Simulation summary

Compound	Symmetry	Theory	Remark	Result
orthorhombic ordered Rb$_{0.6}$Na$_{0.2}$Li$_{0.2}$I	#44	r2SCAN+D3(BJ)-ATM	doubtful	hole mass (harmonic mean over directions) 1.014 m_e
hexagonal lanthanum lutetium oxide (LaLuO$_3$)	#187	r2SCAN+D3(BJ)	-	hole mass (harmonic mean over directions) 1.809 m_e
monoclinic Na$_2$LiAg$_2$AuC$_6$	#5	HISS	-	hole mass (harmonic mean over directions) 2.072 m_e; shear modulus (Hill average) 15.84 GPa; Young's modulus (Hill average) 41.26 GPa; highest zone-centre vibration of the computed cell 2117 cm⁻¹; energy of mixing from Na2LiAg3C6 and Na2LiAu3C6 in the R32 structure -1.799 meV/atom; Poisson's ratio (Hill average) 0.302
rhombohedral Ba$_3$La$_4$Se$_9$	#146	r2SCAN+D3(BJ)-ATM	doubtful	hole mass (harmonic mean over directions) 1.871 m_e